First-principles data

| Compound | Case | Theory | Remark | I<sub>IR</sub> per cell (in-plane, x + y) [km/mol] |
|---|---|---|---|---|
| OH-terminated α-cristobalite SiO<sub>2</sub>(101) with 4.9 single Si-OH groups per nm² | band of the O-H stretch of hydrogen-bonded OH bonded to Si (one mode per cell) at the reacting site before the step Hf-O-H* + SiMe3(NMe2) → Hf-O-SiMe3* + HNMe2 (earlier: HfCl4 binds at O-H and loses Cl as HCl, then H2O replaces the grafted group's Cl with OH, releasing HCl (three times)), 1.6 nm² surface cell | DFT (PBEsol) | not checked against measurements; rough, from few k-points | 1800 |